formula	space group	case	functional	remark	result
c-BN	-	B vacancy next to an interstitial H atom, charge +1, spin 3/2, about C3v symmetry, nucleus: B with 4 N at 1.55 to 1.56 Å, 3.12 Å from the atom with the most spin, mean of 3 alike	HSE06 hybrid DFT	a state with opposed spins is lower; not HSE06's ground state; in a test radical the isotropic part was over 25% off the all-electron value	isotropic component of the boron-11 hyperfine interaction -1.05 MHz; b(¹¹B) (A∥ = a + 2b) 0.47 MHz
MgO	Fm-3m	B substituting for Mg next to B substituting for Mg, charge -1, spin 1/2, about C2v symmetry, nucleus: B with 2 O at 1.44 to 1.50 Å, 1 B at 1.55 Å and 1 Mg at 2.39 Å, part of the defect and with the most spin, mean of 2 alike	DD-PBE0 on HSE06 geometries	-	isotropic component of the boron-11 hyperfine interaction 0.18 MHz; b(¹¹B) (A∥ = a + 2b) 27.1 MHz; ¹¹B quadrupolar coupling constant CQ -2.59 MHz; ∫(ρ↑ − ρ↓) dV over the atom's Voronoi cell 0.323 electrons
4H-SiC	P63mc	Al on Si's site next to B on C's site, 4H polytype, charge +1, spin 1/2, on the hexagonal site of Si and the quasi-cubic site of C, about Cs symmetry, nucleus: B with 3 Si at 1.93 to 1.96 Å and 1 Al at 2.38 Å, part of the defect and with the most spin	PBEsol on HSE06 geometries	this charge is never the stable one; probably depends on the cell's size	isotropic component of the boron-11 hyperfine interaction 4.04 MHz; b(¹¹B) (A∥ = a + 2b) 9.00 MHz; ¹¹B quadrupolar coupling constant CQ 4.23 MHz; ∫(ρ↑ − ρ↓) dV over the atom's Voronoi cell 0.123 electrons
w-AlN	-	B substituting for Al next to the N vacancy, charge +2, spin 1/2, about Cs symmetry, nucleus: B with 3 N at 1.52 to 1.53 Å, part of the defect, 3.68 Å from the atom with the most spin	HSE06 hybrid DFT	in a test radical the isotropic part was over 25% off the all-electron value	isotropic component of the boron-11 hyperfine interaction -0.44 MHz; b(¹¹B) (A∥ = a + 2b) 0.82 MHz
α-quartz SiO2	P3221	B on Si's site next to Zr on Si's site, charge 0, spin 1/2, about C1 symmetry, nucleus: B with 4 O at 1.40 to 1.49 Å, part of the defect, 1.48 Å from the atom with the most spin	PBEsol on HSE06 geometries	-	isotropic component of the boron-11 hyperfine interaction -15.9 MHz; b(¹¹B) (A∥ = a + 2b) -2.68 MHz; ¹¹B quadrupolar coupling constant CQ 0.92 MHz; ∫(ρ↑ − ρ↓) dV over the atom's Voronoi cell -0.009 electrons
HfSiO4	I41/amd	B substituting for Si next to the O vacancy, charge +2, spin 1/2, about Cs symmetry, nucleus: B with 3 O at 1.34 to 1.41 Å, part of the defect, 1.41 Å from the atom with the most spin	r²SCAN on HSE06 geometries	in a test radical the isotropic part was over 25% off the all-electron value	isotropic component of the boron-11 hyperfine interaction -26.1 MHz; b(¹¹B) (A∥ = a + 2b) 3.65 MHz
beta-Si3N4	P63/m	B substituting for Si next to Mg substituting for Si, charge 0, spin 1/2, about C1 symmetry, nucleus: B with 3 N at 1.48 to 1.50 Å, part of the defect, 2.75 Å from the atom with the most spin	HSE06 hybrid DFT	in a test radical the isotropic part was over 25% off the all-electron value	isotropic component of the boron-11 hyperfine interaction 0.04 MHz; b(¹¹B) (A∥ = a + 2b) 0.82 MHz